{"formula": "(0 0 1) AgYS2 surface", "sg": "P-421m", "case": "16.3 Å film", "xc": "HISS", "electron affinity [eV]": 3.12}
{"formula": "Au4Ni", "sg": "I4/m", "xc": "MACE-MPA-0 (machine-learned potential)", "volume [Å³/atom]": 16.6}